ordered Cd0.75Zn0.25S0.25Te0.75 (R3m) was studied in EV93, where its hole mass (harmonic mean over directions) equals 0.268 m_e and its median energy of the optical transitions equals 4.769 eV. H4MnSb3NS6 (R3) was studied in r²SCAN (remark: doubtful), where its hole mass (harmonic mean over directions) equals 1.174 m_e. Within PBEsol, vacancy-ordered double perovskite Cs2PtCl6 (Fm-3m) (-0.8% uniaxial strain along [110]) (remark: doubtful) is found to have a hole mass (harmonic mean over directions) of 3.247 m_e. beta-vanadium(V) oxide (+2% uniaxial strain parallel to [010]) was studied in r2SCAN+D3(BJ), where its hole mass (harmonic mean over directions) equals 2.298 m_e, its energy relative to the unstrained cell equals 3.303 meV/atom and its uniaxial stress, positive in tension equals 4.816 GPa. SnPtS4 (P2/m) was studied in LDA (remark: doubtful: it relaxed to a cell whose proportions differ from the given one's by over 8%), where its hole mass (harmonic mean over directions) equals 0.427 m_e. Within MS-B86bl, krypton (P63/mmc) (remark: doubtful) is found to have a hole mass (harmonic mean over directions) of 3.434 m_e. wurtzite aluminum arsenide (P63mc) (-2% uniaxial strain parallel to [0001]) was studied in rVV10, where its hole mass (harmonic mean over directions) equals 0.239 m_e, its energy relative to the unstrained cell equals 3.994 meV/atom and its uniaxial stress, positive in tension equals -2.662 GPa. Within PBEsol, MgCdHg4S6 (Cm) (-1.6% uniaxial strain along [100]) is found to have a hole mass (harmonic mean over directions) of 0.154 m_e, an energy relative to the unstrained cell of 0.945 meV/atom and a uniaxial stress, positive in tension of -0.719 GPa.